{"compound": "La4Mn2Si2H7", "space_group": "P4mm", "method": "r2SCAN", "net magnetic moment [μB per atom]": 0.00}
{"compound": "HfZnN₂", "space_group": "P3m1, no. 156", "method": "r²SCAN+rVV10", "net magnetic moment [μB per atom]": 0.00}
{"compound": "SrBaTe₄", "space_group": "I422, no. 97", "method": "PBEsol", "net magnetic moment [μB per atom]": 0.00}
{"compound": "Hf(SeO3)2", "space_group": "P21/c", "method": "HSE06", "net magnetic moment [μB per atom]": 0.00}